Calculated properties

Crystal; Space group; System; Functional; Remark; Result
electron-induced ion-pair dissociation of gaseous RuF(CO)3 into CO⁺ and RuF(CO)2⁻; -; -; CCSD(T)//ωB97X-D3(BJ); not checked against measurements; minimum energy thermochemically required for the reaction at 0 K 12.26 eV
Rh; Fm-3m; ledge along [010] on the (100)-oriented surface, unreconstructed, one layer high, from the vicinal (701) surface with terraces 13.2 Å wide, for the Rh atom with 6 neighbours within 3.20 Å; PBEsol; -; "outward relaxation perpendicular to the vicinal surface relative to the bulk-terminated position -0.14 Å; mean bond strain with respect to the bulk crystal -2.7 %; centre of the occupied d band (ε_d − E_F) -2.18 eV"
titanium-doped ZrO2 in the polar Pca2_1 phase, Ti on 12.5% of cation sites; -; (111) film at +2% biaxial strain, one quasi-random Zr28Ti4O64 cell, single domain, axis 1 the long one and 3 along the polarization as counted from fluorite; LDA; not checked against measurements; "second-order elastic constant C11 204 GPa; second-order elastic constant C22 338 GPa; second-order elastic constant C33 342 GPa; second-order elastic constant C23 92 GPa; second-order elastic constant C13 37 GPa; second-order elastic constant C12 59 GPa"
Pca2₁ ZrO2 with 6.25% Ga on cation sites, compensated by vacancies on 1.56% of O sites; -; (001) film at -3% biaxial strain, one quasi-random Zr30Ga2O63 cell, single domain, axis 1 the long one and 3 along the polarization as counted from fluorite; r²SCAN+rVV10; -; elastic stiffness coefficient C33, clamped-ion contribution 461 GPa
gas-phase reaction Ag(nacnac) → Ag + nacnac; -; nacnac: N,N'-dimethyl-2,4-pentanediiminato; ωB97M-V//PBE0-D3(BJ); not checked against measurements; "enthalpy of bond dissociation at 298 K 219.3 kJ mol⁻¹; Gibbs free energy of reaction at 298 K and 1 bar 173 kJ mol⁻¹; Gibbs free energy of reaction at 500 K and 1 bar 141 kJ mol⁻¹; Gibbs free energy of reaction at 700 K and 1 bar 110 kJ mol⁻¹"
amorphous Si2N2O with one added Ga atom; -; charge +3, mean over cells' lowest sites; r2SCAN; "a learned potential made the glass; the guest binds to a flaw of the glass in some cells"; "net Bader charge of Ga 1.77 e; total spin magnetic moment 0 μ_B"
amorphous InGaZnO4; -; "O atom (bonded to 3 In; 3.68 Å from the defect) at interstitial H (charge -1; as a hydroxyl; nearest metals Zn at 2.5 Å, Zn at 2.6 Å, In at 2.6 Å, In at 2.8 Å and Ga at 2.9 Å)"; HSE06 on r²SCAN geometries; "such values missed their lab check; a learned potential made the glass; metals trap two of the electrons, and in HSE06 such forms are almost never as stable as charge +1; includes a lasting rearrangement of the glass"; ¹⁷O quadrupolar coupling constant C_Q 5.67 MHz
beta-Si3N4; -; Pb_Si, in its lowest form at each charge; HSE06; not checked against measurements; "defect relaxation volume in charge state -2 at E_F = E_VBM 11.8 Å³; charge-state -2 relaxation volume, Fermi level pinned to the conduction band edge 7.4 Å³; biaxial strain coefficient of the formation energy ((001) plane, tensile strain positive) in charge state -2, Fermi energy at the valence-band maximum -397 meV/%; rate of change of the formation energy with uniaxial-stress tensile strain along [100], q = -2, Fermi energy at the valence band edge, lowest value over orientations -278 meV/%; strain coefficient of the formation energy (tension positive) for uniaxial loading along [100] with free lateral relaxation, most positive over orientations, charge -2, Fermi level at E_V 35 meV/%"
gas-phase dissociation SnH2(thf) → SnH2 + THF; -; thf: tetrahydrofuran; PBE0-D3(BJ)//ωB97X-D3(BJ); not checked against measurements; energy required to break the bond at T = 0 K 0.69 eV
hydrogenated amorphous silicon carbon nitride (SiCN:H) with 21 at.% H (model composition Si46N32C26H28); -; reaction Si-H + HF → Si-F + H2 of one molecule with one Si-H bond, at one 1.49 Å bond picked as typical, with the attacked Si bonded to H at 1.49, N at 1.81, C at 1.94 and C at 2.13 Å, and the leaving H to 1 Si; PBE0-D3(BJ) on r²SCAN+rVV10 geometries; "the glass is a bond-switching model; this glass's gap and easiest reactions may be those of defects"; "calculated band gap E_g at Γ of the pristine host (no molecule present) 3.17 eV; calculated E_g (supercell, Γ, pre-reaction complex) 3.06 eV; calculated HOMO–LUMO gap of the transition-state cell at Γ 2.99 eV; calculated product-state energy gap of the cell at the Gamma point 3.16 eV"
short-circuited HfN(111)/AlN(0001)/HfN(111) capacitor with a wurtzite film and N-terminated electrodes; -; 8 cation planes thick, rock-salt HfN strained to fit the film, abrupt single-domain model; LDA on r²SCAN+rVV10 geometries; "the same calculation in r2SCAN+rVV10 missed its lab check; includes any change in the interface's bonding"; Φ_n(P away from electrode) − Φ_n(P toward electrode) -1.59 eV
Ir; -; Mo_Ir; RPBE; the same calculation in PBEsol missed its lab check; triply degenerate eigenvalue of the elastic dipole tensor (> 0 for dilatation of the crystal) 1.8 eV
clean Cu(111) surface; -; methoxytrimethylsilane adsorbed, 0.88 nm² cell; r²SCAN+rVV10; -; "d_min(O_molecule–Cu_surface) 2.41 Å; Bader net charge of the adsorbate -0.05 e"
gas-phase reaction Cu(OtBu) → Cu(OH) + Me2C=CH2; -; -; r²SCAN-D4//PBE0-D3(BJ); "not checked against measurements; the program warned about an electronic state"; enthalpy of activation at 298 K (one step) 198.8 kJ mol⁻¹
CoSi; P2_13; Pd_Si; RPBE + defect scattering theory; "not checked against measurements; only the initial slope, as a whole at.% may add far less; may not be converged with the cell's size; it's magnetic in only some functionals"; residual resistivity per atomic percent in the dilute limit 614 μΩ cm per at.%
gas-phase RuF3(OH) fragmenting into RuF2(OH) and atomic fluorine; -; -; ωB97M-V//ωB97X-D3(BJ); "not checked against measurements; a ground state's spin is unsure"; energy required to break the bond at T = 0 K 3.31 eV